{"compound": "ordered GaSb0.5P0.5", "space_group": "P-4m2", "method": "DFT-PBE", "energy of mixing from GaSb and GaP in the F-43m structure [meV/atom]": 67.20}